First-principles data

a-HfO2 slab with 6.7 surface OH per nm², tetrakis(dimethylamido)hafnium adsorbed on a full inhibitor layer of FC6H4NH2 (bound by FC6H4NH2 + OH* → C6H5NF* + H2O; 3.3 per nm²), less one molecule per cell,, 1.19 nm² periodic slab model; ωB97M-V//r2SCAN+rVV10 (remark: not checked against measurements; one patch of a glass that a learned potential made); adsorption energy of the intact molecule, negative when bound -1.30 eV
bare (110) face of tungsten, tetrakis(ethylmethylamido)hafnium adsorbed on a full inhibitor layer of aniline (bound by aniline → C6H6N* + ½ H2; 2.7 per nm²), less one molecule per cell,, 1.48 nm² periodic slab model; optB88-vdW//r2SCAN+rVV10 (remark: not checked against measurements); adsorption energy of the intact molecule, negative when bound -1.40 eV
bare (0001) face of ruthenium, bis(cyclopentadienyl)cobalt adsorbed on a full inhibitor layer of acetylacetone (enol) (bound by Hacac → C5H7O2* + ½ H2; 2.5 per nm²), less one molecule per cell,, 1.57 nm² periodic slab model; r2SCAN+rVV10 (remark: not checked against measurements); adsorption energy of the intact molecule, negative when bound -1.11 eV
bare (100) face of TiN, tricarbonyl(1,3-cyclohexadiene)ruthenium adsorbed on a full inhibitor layer of aniline (bound by aniline → C6H6N* + ½ H2; 4.5 per nm²), less one molecule per cell,, 1.78 nm² periodic slab model; optB88-vdW//r2SCAN+rVV10 (remark: not checked against measurements); adsorption energy of the intact molecule, negative when bound -0.76 eV